Simulation summary

1. MnCo2Sn3 (space group Cmmm): r2SCAN states at Fermi level with spin-orbit coupling 0.33 per eV per atom
2. nickel palladium antimonide (NiPd3Sb8) (space group R-3, no. 148): r2SCAN states at Fermi level with spin-orbit coupling 0.29 per eV per atom
3. La2CoZnBi (space group P4/mmm): r2SCAN+rVV10 states at Fermi level with spin-orbit coupling 0.33 per eV per atom
4. cesium mercury fluoride (CsHgF5) (space group Imma, no. 74): r2SCAN states at Fermi level with spin-orbit coupling 0.36 per eV per atom
5. CrPt2Cu (space group Pmmm): r2SCAN states at Fermi level with spin-orbit coupling 0.56 per eV per atom, cohesive energy with spin-orbit coupling 4.74 eV/atom
6. W2RhIr intermetallic (space group Pmmm, no. 47): r2SCAN states at Fermi level with spin-orbit coupling 0.42 per eV per atom, cohesive energy with spin-orbit coupling 6.93 eV/atom
7. vanadium indium antimonide (V3InSb5) (space group P6/mmm, no. 191): r2SCAN+rVV10 states at Fermi level with spin-orbit coupling 0.51 per eV per atom
8. Ba3Au3Zn (space group C2/m): r2SCAN states at Fermi level with spin-orbit coupling 0.67 per eV per atom
9. zinc nickel gold oxide (ZnNiAu2O6) (space group C2/c, no. 15): r2SCAN+U states at Fermi level with spin-orbit coupling 0.45 per eV per atom
10. MnAu6Sn intermetallic (space group C2/m, no. 12): r2SCAN states at Fermi level with spin-orbit coupling 0.31 per eV per atom
11. scandium bismuth phosphide (Sc6BiP4) (space group Cmcm, no. 63): r2SCAN states at Fermi level with spin-orbit coupling 0.35 per eV per atom
12. Hf3V4P4 (space group Immm): r2SCAN states at Fermi level with spin-orbit coupling 0.58 per eV per atom, cohesive energy with spin-orbit coupling 5.61 eV/atom